First-principles data

| crystal | space group | functional | band centre from the Fermi level (filled shells, Zr 4d) [eV] | electrons per atom (filled shells, Te 5s) | band centre from the Fermi level (filled shells, Te 5s) [eV] | electrons per atom (filled shells, Te 5p) | band centre from the Fermi level (filled shells, Te 5p) [eV] |
|---|---|---|---|---|---|---|---|
| ZrPa$_3$Cs$_3$Te$_8$ | R$\bar{3}$m | r²SCAN+rVV10 | -2.58 | 1.7 | -11.51 | 4.5 | -3.06 |